{"formula": "half-Heusler TiIrAs", "case": "(001) in-plane biaxial strain of +1%", "xc": "r2SCAN", "volume [Å^3/atom]": 17.3}
{"formula": "monoclinic Ta2Nb2CN", "sg": "Pm", "xc": "PBEsol", "mean density of states in a window of roughly ±0.2 eV centred on E_F [states/eV per atom]": 0.391, "Voigt–Reuss–Hill shear modulus [GPa]": 134.8, "Hill-averaged Young's modulus [GPa]": 345.3, "intraband plasma frequency ω_p (isotropic average) [eV]": 5.023, "ρ × λ (directional average) [10⁻¹⁶ Ω m²]": 11.73, "Poisson's ratio (Voigt–Reuss–Hill average)": 0.280}
{"formula": "Cr3Si", "sg": "Fm-3m", "case": "+0.8% uniaxial strain along [001]", "xc": "LDA", "remark": "doubtful: the run may have ended in a false, metastable or unconverged electronic or spin state", "mean density of states in a window of roughly ±0.2 eV centred on E_F [states/eV per atom]": 1.062, "mean Fermi velocity ⟨v_F⟩ [10⁵ m/s]": 2.721, "largest single-site spin moment (m_max) [Bohr magnetons]": 0.000}
{"formula": "orthorhombic Ga3AlSb3N", "sg": "Pmm2", "xc": "BEEF-vdW", "ΔE_f [eV/atom]": -0.05}
{"formula": "rhombohedral Sn2Ge3SeTe4", "sg": "R3m", "xc": "r2SCAN+rVV10", "remark": "without LO-TO splitting", "highest-frequency Γ mode without LO–TO splitting [1/cm]": 176}
{"formula": "tetragonal praseodymium iridium silicide PrIrSi", "sg": "P4/nmm", "xc": "PET-OMat-S (machine-learned potential)", "Voigt–Reuss–Hill shear modulus [GPa]": 62.21, "Hill-averaged Young's modulus [GPa]": 144.1, "elastic stiffness constant C11 [GPa]": 210.0, "elastic stiffness constant C12 [GPa]": 61.01, "elastic stiffness constant C13 [GPa]": 32.40, "elastic stiffness constant C33 [GPa]": 67.39}
{"formula": "monoclinic Na2Ga2SSe3", "sg": "C2", "xc": "HISS", "volume [Å^3/atom]": 25.3}
{"formula": "RbHS", "sg": "Cmc21", "case": "at 3 GPa", "xc": "PBEsol", "remark": "without LO-TO splitting", "highest-frequency Γ mode without LO–TO splitting [1/cm]": 2146}